[PET-OMat-S (machine-learned potential)] Fe2CoPd (space group I4/mmm, #139): lowest zone-center optical phonon frequency (negative if imaginary) = 118.3 1/cm
[PBE] ordered Mg0.5Zn0.5O (space group P4/mmm, #123) (remark: doubtful: it includes the strain energy of another functional's geometry): relative energy vs. R-3m ordering = -7.224 meV per atom